Compound & System & Theory & Remark & Offset of the highest occupied level from that of the polar Pca2_1 film, aligned at the anions [eV] & Conduction-band offset relative to the polar Pca21 film (anion-aligned) [eV] \\
\hline
Hf0.5Zr0.5O2 (polar orthorhombic Pca2₁) doped with La on 6.25% of the cation sublattice and charge-balanced by vacancies on 1.56% of O sites & ε_xx = ε_yy = +1% referred to the polar phase's (111) plane, this phase's own lowest-energy orientation, one SQS realization, Hf15Zr15La2O63 & HSE06 on r2SCAN+rVV10 geometries & not checked against measurements & 0.00 & 0.00 \\
Hf0.5Zr0.5O2 (polar orthorhombic Pca2₁) doped with Sc on 6.25% of the cation sublattice and charge-balanced by vacancies on 1.56% of O sites & ε_xx = ε_yy = -2% referred to the polar phase's (001) plane, this phase's own lowest-energy orientation, one SQS realization, Hf15Zr15Sc2O63 & HSE06 on r2SCAN+rVV10 geometries & not checked against measurements & -0.08 & -0.05 \\
polar o-ZrO2 with 6.25% of the cations replaced by Ti & ε_xx = ε_yy = 0% referred to the polar phase's (111) plane, this phase's own lowest-energy orientation, one SQS realization, Zr30Ti2O64 & HSE06 on r2SCAN+rVV10 geometries & not checked against measurements & 0.00 & 0.00 \\
polar o-HfO2 with 6.25% of the cations replaced by Ti & ε_xx = ε_yy = -2% referred to the polar phase's (001) plane, this phase's own lowest-energy orientation, one SQS realization, Hf30Ti2O64 & HSE06 on r2SCAN+rVV10 geometries & not checked against measurements & -0.08 & -0.09 \\
monoclinic (P21/c) ZrO2 with Ba on 3.12% of the cation sites and compensating vacancies on 1.56% of the O sites & clamped to the polar phase's (111) plane at +2% biaxial strain, in its own lowest orientation, one quasi-random Zr31BaO63 cell & HSE06 on r2SCAN+rVV10 geometries & not checked against measurements & -0.06 & -0.03 \\
polar orthorhombic Hf0.5Zr0.5O2 (space group Pca2₁) & ε_xx = ε_yy = -1% referred to the polar phase's (111) plane, this phase's own lowest-energy orientation, one SQS realization, Hf16Zr16O64 & HSE06 on r2SCAN+rVV10 geometries & not checked against measurements & 0.00 & 0.00 \\
Ti-substituted Pbca Hf0.5Zr0.5O2 (antipolar orthorhombic), Ti/(all cations) = 6.25% & ε_xx = ε_yy = 0% referred to the polar phase's (111) plane, this phase's own lowest-energy orientation, one SQS realization, Hf15Zr15Ti2O64 & HSE06 on r2SCAN+rVV10 geometries & not checked against measurements & -0.11 & -0.14 \\
Gd-doped monoclinic Hf0.5Zr0.5O2 (P21/c) with Gd on 6.25% of cation sites and charge-compensating vacancies on 1.56% of O sites & ε_xx = ε_yy = +3% referred to the polar phase's (111) plane, this phase's own lowest-energy orientation, one SQS realization, Hf15Zr15Gd2O63 & HSE06 on r2SCAN+rVV10 geometries & not checked against measurements; 4f levels left out & -0.12 & 0.28 \\